Computed values

PbGa₂O₄ in Ama2, orthorhombic | derived from DFT (r²SCAN) | band gap of the r2SCAN run from which G0W0 starts 4.00 eV
Li₂MnWO₆ in R3, rhombohedral, start: r²SCAN | DFT (r²SCAN) | band gap of the r2SCAN run from which G0W0 starts 1.61 eV